r2SCAN gives Pb$_{3}$Zr$_{2}$TiO$_{9}$ [Cm, no. 8] a frequency ω of the strongest infrared-active mode of 510 1/cm, an integrated molar absorption coefficient of the strongest IR band of 2768 km/mol, a total integrated IR intensity of 21572 km/mol and a highest longitudinal-optic (LO) polar mode frequency of 735 1/cm.
r2SCAN gives CaSnS$_{3}$ [R$\bar{3}$, no. 148] an average self-force constant of Ca of 82 N/m, an average self-force constant of Sn of 165 N/m and an average self-force constant of S of 111 N/m.